Within DD-RSH-CAM, Pd on Pb's site in galena (PbS) (Fm-3m) is found to have a closest palladium–sulfur distance, charge state 0 of 2.44 Å, an off-center displacement of Pd (charge state 0) of 0.01 Å, a closest palladium–sulfur distance, charge state -2 of 2.42 Å and an off-center displacement of Pd (charge state -2) of 1.47 Å.